According to r2SCAN meta-GGA, cubic Ga4GeAs3(331) surface [P-43m] has a surface formation energy of 0.74 J/m2.
According to r2SCAN meta-GGA, triclinic mercury zinc sulfide Hg11ZnS12(01-2) surface [P1] has a surface formation energy of 0.18 J/m2.
At the HSE06 hybrid DFT level, rhombohedral calcium lead zirconium oxide Ca5Pb3Zr8O24 [R3] shows a calculated band gap of 4.65 eV.
According to r2SCAN meta-GGA, wurtzite BeTe has a cell volume per atom of 22.6 A^3/atom.
According to GGA-PBEsol, orthorhombic scandium telluride ScTe3 [Cmcm] has a cell volume per atom of 27.3 A^3/atom.
According to r2SCAN+rVV10, BiSe2 [C2/m] has a net magnetic moment μ of 0.00 μB per atom.
According to r2SCAN+U with the gap of HSE06, with independent particles, orthorhombic copper titanium oxide CuTiO3 [Ibca] has a thin-film extinction coefficient (k) at λ = 193 nm of 1.17 and an optical constant n of the film at a wavelength of 193 nm of 2.12.
According to r2SCAN+U, CuMg3O4 [I4/mmm] has a bulk elastic modulus of 169 GPa.